formula  space group  theory  cell volume per atom [Å^3/atom]
NbScSrBaO6  R3  LAK  14